formula, symmetry, system, functional, quadrupole coupling eQVzz/h of ²⁷Al [MHz], net spin on the atom (in its Voronoi cell) [electrons]
corundum (Al2O3), -, "nickel at an interstitial site, charge +1, spin 1/2, about Ci symmetry, nucleus: Al with 6 O at 1.84 to 1.97 Å, 3.67 Å from the atom with the most spin, mean of 2 alike", r²SCAN on HSE06 geometries, 1.96, 0.002
β-Si3N4, No. 176, "aluminum-for-silicon substitution neighboring an aluminum-for-silicon substitution, charge -1, spin 1/2, about Cs symmetry, nucleus: Al with 4 N at 1.81 to 1.87 Å, part of the defect, 1.87 Å from the atom with the most spin, mean of 2 alike", r²SCAN on HSE06 geometries, 4.34, -0.001